AgZn2Ga3 (space group Fddd) by r²SCAN -> plasma frequency 7.10 eV, rms Fermi velocity 11.0 ×10⁵ m/s, resistivity times mean free path 11.8 ×10⁻¹⁶ Ω m², lowest plasma frequency 5.74 eV, highest plasma frequency 7.77 eV, resistivity times mean free path along best axis 10.2 ×10⁻¹⁶ Ω m²
Ca2Pt2InGe3 (space group Cm) by r²SCAN -> plasma frequency 4.47 eV, rms Fermi velocity 6.55 ×10⁵ m/s, resistivity times mean free path 17.0 ×10⁻¹⁶ Ω m², lowest plasma frequency 4.11 eV, highest plasma frequency 4.65 eV, resistivity times mean free path along best axis 15.2 ×10⁻¹⁶ Ω m²
Sr2Zn2In (space group C2/c) by r²SCAN -> plasma frequency 2.69 eV, rms Fermi velocity 4.19 ×10⁵ m/s, resistivity times mean free path 30.7 ×10⁻¹⁶ Ω m², lowest plasma frequency 2.47 eV, highest plasma frequency 2.97 eV, resistivity times mean free path along best axis 26.9 ×10⁻¹⁶ Ω m²
Sr2PdAu3Zn4 (space group P-4m2) by r²SCAN -> plasma frequency 4.96 eV, rms Fermi velocity 6.87 ×10⁵ m/s, resistivity times mean free path 14.6 ×10⁻¹⁶ Ω m², lowest plasma frequency 3.73 eV, highest plasma frequency 5.47 eV, resistivity times mean free path along best axis 11.7 ×10⁻¹⁶ Ω m²
Hf2Si (space group P-62m) by r²SCAN -> plasma frequency 3.05 eV, rms Fermi velocity 4.51 ×10⁵ m/s, resistivity times mean free path 24.0 ×10⁻¹⁶ Ω m², lowest plasma frequency 2.00 eV, highest plasma frequency 4.46 eV, resistivity times mean free path along best axis 10.9 ×10⁻¹⁶ Ω m²
ScCoIn (space group Cmcm) by r²SCAN -> plasma frequency 3.67 eV, rms Fermi velocity 5.34 ×10⁵ m/s, resistivity times mean free path 20.5 ×10⁻¹⁶ Ω m², lowest plasma frequency 3.41 eV, highest plasma frequency 3.94 eV, resistivity times mean free path along best axis 17.6 ×10⁻¹⁶ Ω m²
Sc5Ni4Al (space group P4/mmm) by r²SCAN -> plasma frequency 5.03 eV, rms Fermi velocity 5.06 ×10⁵ m/s, resistivity times mean free path 10.2 ×10⁻¹⁶ Ω m², lowest plasma frequency 4.32 eV, highest plasma frequency 5.35 eV, resistivity times mean free path along best axis 8.99 ×10⁻¹⁶ Ω m²
Ta2PdS5 (space group C2/m) by r²SCAN -> plasma frequency 1.32 eV, rms Fermi velocity 1.89 ×10⁵ m/s, resistivity times mean free path 64.2 ×10⁻¹⁶ Ω m², lowest plasma frequency 0.73 eV, highest plasma frequency 1.66 eV, resistivity times mean free path along best axis 36.6 ×10⁻¹⁶ Ω m²
Ba2NiSbN (space group P4/mmm) by r²SCAN+rVV10 -> plasma frequency 3.94 eV, rms Fermi velocity 6.85 ×10⁵ m/s, resistivity times mean free path 23.0 ×10⁻¹⁶ Ω m², lowest plasma frequency 0.80 eV, highest plasma frequency 6.72 eV, resistivity times mean free path along best axis 7.95 ×10⁻¹⁶ Ω m²
Mg4IrIn (space group C2/c) by r²SCAN -> plasma frequency 3.50 eV, rms Fermi velocity 5.40 ×10⁵ m/s, resistivity times mean free path 23.4 ×10⁻¹⁶ Ω m², lowest plasma frequency 3.25 eV, highest plasma frequency 3.63 eV, resistivity times mean free path along best axis 21.5 ×10⁻¹⁶ Ω m²
Hf4ZrC4 (space group I4/m) by r²SCAN -> plasma frequency 3.40 eV, rms Fermi velocity 5.44 ×10⁵ m/s, resistivity times mean free path 24.0 ×10⁻¹⁶ Ω m², lowest plasma frequency 3.29 eV, highest plasma frequency 3.46 eV, resistivity times mean free path along best axis 23.6 ×10⁻¹⁶ Ω m²
MgHfZr6 (space group P4/mmm) by r²SCAN -> plasma frequency 3.31 eV, rms Fermi velocity 2.81 ×10⁵ m/s, resistivity times mean free path 13.5 ×10⁻¹⁶ Ω m², lowest plasma frequency 2.62 eV, highest plasma frequency 3.61 eV, resistivity times mean free path along best axis 11.3 ×10⁻¹⁶ Ω m²
BiGaCrO5 (space group C2/c) by r²SCAN+U -> plasma frequency 1.27 eV, rms Fermi velocity 2.14 ×10⁵ m/s, resistivity times mean free path 70.4 ×10⁻¹⁶ Ω m², lowest plasma frequency 0.61 eV, highest plasma frequency 1.80 eV, resistivity times mean free path along best axis 37.8 ×10⁻¹⁶ Ω m²
Mg3NiPd2In3 (space group P-62m) by r²SCAN -> plasma frequency 5.51 eV, rms Fermi velocity 7.78 ×10⁵ m/s, resistivity times mean free path 13.3 ×10⁻¹⁶ Ω m², lowest plasma frequency 5.27 eV, highest plasma frequency 5.63 eV, resistivity times mean free path along best axis 13.2 ×10⁻¹⁶ Ω m²
Mg2Au5Ga (space group Pbam) by r²SCAN -> plasma frequency 7.07 eV, rms Fermi velocity 11.4 ×10⁵ m/s, resistivity times mean free path 11.5 ×10⁻¹⁶ Ω m², lowest plasma frequency 6.74 eV, highest plasma frequency 7.49 eV, resistivity times mean free path along best axis 10.5 ×10⁻¹⁶ Ω m²
Au4InSnSb2 (space group I4/mmm) by r²SCAN -> plasma frequency 8.37 eV, rms Fermi velocity 12.2 ×10⁵ m/s, resistivity times mean free path 9.33 ×10⁻¹⁶ Ω m², lowest plasma frequency 7.96 eV, highest plasma frequency 8.57 eV, resistivity times mean free path along best axis 8.81 ×10⁻¹⁶ Ω m²
SrHfCu10 (space group Pmmm) by r²SCAN -> plasma frequency 4.86 eV, rms Fermi velocity 5.48 ×10⁵ m/s, resistivity times mean free path 12.3 ×10⁻¹⁶ Ω m², lowest plasma frequency 3.83 eV, highest plasma frequency 6.39 eV, resistivity times mean free path along best axis 7.57 ×10⁻¹⁶ Ω m²
Tc2O3Br4 (space group C2/m) by r²SCAN+rVV10 -> plasma frequency 2.63 eV, rms Fermi velocity 7.35 ×10⁵ m/s, resistivity times mean free path 52.2 ×10⁻¹⁶ Ω m², lowest plasma frequency 0.05 eV, highest plasma frequency 4.55 eV, resistivity times mean free path along best axis 17.4 ×10⁻¹⁶ Ω m²
Sr3Ni2Zn2P4 (space group P-3m1) by r²SCAN -> plasma frequency 3.10 eV, rms Fermi velocity 4.42 ×10⁵ m/s, resistivity times mean free path 26.9 ×10⁻¹⁶ Ω m², lowest plasma frequency 0.11 eV, highest plasma frequency 3.80 eV, resistivity times mean free path along best axis 17.9 ×10⁻¹⁶ Ω m²
Hf2PdAl8 (space group P4/mmm) by r²SCAN -> plasma frequency 4.60 eV, rms Fermi velocity 6.24 ×10⁵ m/s, resistivity times mean free path 15.3 ×10⁻¹⁶ Ω m², lowest plasma frequency 3.19 eV, highest plasma frequency 5.16 eV, resistivity times mean free path along best axis 12.8 ×10⁻¹⁶ Ω m²
CaZrTaIr2 (space group I-4m2) by r²SCAN -> plasma frequency 3.49 eV, rms Fermi velocity 4.32 ×10⁵ m/s, resistivity times mean free path 18.5 ×10⁻¹⁶ Ω m², lowest plasma frequency 3.41 eV, highest plasma frequency 3.64 eV, resistivity times mean free path along best axis 15.9 ×10⁻¹⁶ Ω m²
CaYPd5Si2 (space group P4/mmm) by r²SCAN -> plasma frequency 4.16 eV, rms Fermi velocity 4.83 ×10⁵ m/s, resistivity times mean free path 15.0 ×10⁻¹⁶ Ω m², lowest plasma frequency 4.12 eV, highest plasma frequency 4.18 eV, resistivity times mean free path along best axis 14.2 ×10⁻¹⁶ Ω m²
ErPdPb (space group P-62m) by r²SCAN -> plasma frequency 3.18 eV, rms Fermi velocity 5.43 ×10⁵ m/s, resistivity times mean free path 28.1 ×10⁻¹⁶ Ω m², lowest plasma frequency 1.77 eV, highest plasma frequency 4.90 eV, resistivity times mean free path along best axis 13.0 ×10⁻¹⁶ Ω m²
Y3RuSn2 (space group Pnma) by r²SCAN -> plasma frequency 1.56 eV, rms Fermi velocity 1.92 ×10⁵ m/s, resistivity times mean free path 44.0 ×10⁻¹⁶ Ω m², lowest plasma frequency 1.01 eV, highest plasma frequency 2.22 eV, resistivity times mean free path along best axis 24.4 ×10⁻¹⁶ Ω m²